Computed values

| crystal | symmetry | system | method | remark | result |
|---|---|---|---|---|---|
| rutile (titanium dioxide) | - | Cu dopant on a Ti site, charge +2, spin 5/2, about C1 symmetry, nucleus: Ti with 6 O at 1.82 to 2.13 Å, 3.19 Å from the atom with the most spin | r²SCAN on HSE06 geometries | a lower, rearranged state exists | atomic spin population (Voronoi partitioning) -0.040 electrons |
| β-silicon nitride | - | Ta dopant on a Si site, charge 0, spin 1/2, about Cs symmetry, nucleus: Si with 4 N at 1.69 to 1.74 Å, 3.04 Å from the atom with the most spin, mean of 2 alike | PBEsol on HSE06 geometries | - | atomic spin population (Voronoi partitioning) 0.014 electrons |
| diamond cubic silicon | Fd-3m, #227 | H–vacancy defect pair (H_i–V_Si), charge -1, spin 1, about C3v symmetry, nucleus: Si with 4 Si at 2.36 to 2.37 Å, 3.98 Å from the atom with the most spin, mean of 6 alike | DD-PBE0 on HSE06 geometries | the ground state is unsure | atomic spin population (Voronoi partitioning) 0.032 electrons |
| HZO | Pc, #7 | F dopant on an O site, polar orthorhombic phase, Hf and Zr in alternate (001) planes, charge 0, spin 1/2, on the O site with 1 Hf and 2 Zr at a mean 2.11 Å, about C1 symmetry, nucleus: Zr with 7 O at 2.07 to 2.22 Å, 3.33 Å from the atom with the most spin | HSE06 | - | atomic spin population (Voronoi partitioning) 0.090 electrons; s-orbital spin population in the atom's PAW sphere 0.007 electrons; integrated d spin density inside the atomic PAW sphere 0.064 electrons |
| 4H-silicon carbide | - | F–vacancy defect pair (F_i–V_Si), 4H polytype, charge -1, spin 1, on the hexagonal site of Si, about Cs symmetry, nucleus: F with 1 C at 1.43 Å, part of the defect, 2.41 Å from the atom with the most spin | HSE06 | - | atomic spin population (Voronoi partitioning) 0.078 electrons; s-orbital spin population in the atom's PAW sphere -0.001 electrons; net p-electron spin within the atom's projector augmented-wave sphere 0.068 electrons |
| m-hafnium oxide | - | N–C defect pair (N_O–C_O), charge 0, spin 1/2, on the O site with 4 Hf at a mean 2.20 Å and the O site with 3 Hf at a mean 2.08 Å, about C1 symmetry, nucleus: O with 3 Hf at 2.02 to 2.14 Å, 2.92 Å from the atom with the most spin | r²SCAN on HSE06 geometries | this charge is never the stable one | atomic spin population (Voronoi partitioning) 0.030 electrons |
| alpha-alumina | R-3c, #167 | Si dopant on an Al site, charge 0, spin 1/2, about C3 symmetry, nucleus: Si with 3 O at 1.73 Å, part of the defect and with the most spin | r²SCAN on HSE06 geometries | this charge is never the stable one | atomic spin population (Voronoi partitioning) 0.518 electrons |
| alpha-quartz silica | P3_221, #154 | O–O defect pair (O_i–O_i), charge 0, spin 1, about C1 symmetry, nucleus: Si with 4 O at 1.60 to 1.62 Å, 2.82 Å from the atom with the most spin | PBEsol on HSE06 geometries | - | atomic spin population (Voronoi partitioning) 0.001 electrons |
| zinc-blende SiGe | - | vacancy–P defect pair (V_Si–P_Ge), an ordered alloy, charge -2, spin 1/2, about Cs symmetry, nucleus: P with 3 Si at 2.30 Å, part of the defect, 3.66 Å from the atom with the most spin | DD-PBE0 on HSE06 geometries | - | atomic spin population (Voronoi partitioning) 0.006 electrons |
| wurtzite zinc oxide | - | Zn-site vacancy, charge -1, spin 1/2, about Cs symmetry, nucleus: Zn with 4 O at 1.96 to 1.98 Å, 4.82 Å from the atom with the most spin, mean of 2 alike | r²SCAN on HSE06 geometries | - | atomic spin population (Voronoi partitioning) 0.003 electrons |
| sinoite (disilicon dinitride oxide) | - | vacancy–O defect pair (V_N–O_N), charge +1, spin 1/2, about C1 symmetry, nucleus: Si with 1 O at 1.62 Å and 2 N at 1.71 to 1.73 Å, 3.31 Å from the atom with the most spin | r²SCAN on HSE06 geometries | this charge is never the stable one | atomic spin population (Voronoi partitioning) 0.156 electrons |
| alpha-gallium nitride | - | H–Fe defect pair (H_i–Fe_Ga), charge +1, spin 5/2, about C3v symmetry, nucleus: Ga with 4 N at 1.90 to 2.01 Å and 1 Fe at 2.65 Å, 2.65 Å from the atom with the most spin, mean of 3 alike | r²SCAN on HSE06 geometries | - | atomic spin population (Voronoi partitioning) 0.003 electrons |
| zinc-blende gallium arsenide | F-43m, #216 | Ga-site vacancy, charge -2, spin 1/2, about C3v symmetry, nucleus: Ga with 4 As at 2.44 to 2.49 Å, 5.97 Å from the atom with the most spin, mean of 3 alike | HSE06 | sensitive to the k-mesh | atomic spin population (Voronoi partitioning) 0.014 electrons; s-orbital spin population in the atom's PAW sphere 0.002 electrons; net p-electron spin within the atom's projector augmented-wave sphere 0.010 electrons; integrated d spin density inside the atomic PAW sphere 0.002 electrons |
| wurtzite AlN | P63mc | C on N's site, charge +1, spin 1, about C1 symmetry, nucleus: Al with 3 N at 1.86 to 1.89 Å and 1 C at 1.97 Å, 1.97 Å from the atom with the most spin | HSE06 | - | atomic spin population (Voronoi partitioning) 0.007 electrons; s-orbital spin population in the atom's PAW sphere -0.005 electrons; net p-electron spin within the atom's projector augmented-wave sphere -0.005 electrons; integrated d spin density inside the atomic PAW sphere 0.007 electrons |
| rutile tin dioxide | P4_2/mnm, #136 | Al dopant on a Sn site, charge 0, spin 1/2, about C2v symmetry, nucleus: Sn with 6 O at 2.06 to 2.11 Å, 4.8 Å from the atom with the most spin | r²SCAN on HSE06 geometries | - | atomic spin population (Voronoi partitioning) -0.001 electrons |
| IGZO | P2/m, #10 | N–N defect pair (N_O–N_O), Ga and Zn ordered in rows, charge +3, spin 1/2, on the O site with 2 Ga and 2 Zn at a mean 1.99 Å and the O site with 1 Ga and 3 In at a mean 2.15 Å, about Cs symmetry, nucleus: Ga with 3 O at 1.80 to 1.83 Å and 1 N at 1.98 Å, 2.47 Å from the atom with the most spin | PBEsol on HSE06 geometries | - | atomic spin population (Voronoi partitioning) 0.052 electrons |